Computed values

According to HSEsol, luzonite-type In0.25Ga0.75N (remark: doubtful: it includes the strain energy of another functional's geometry) has an energy of mixing ΔE_mix (reference states: GaN and InN, both in space group F-43m) of 44.36 meV/atom.